According to DFT-PBE, a nanosheet of AlGa5Se3S3 (remark: doubtful: the cell and its end members may not have kept one structure) has a mixing energy relative to isostructural Al2SeS and Ga2SeS sheets of 3.124 meV/atom.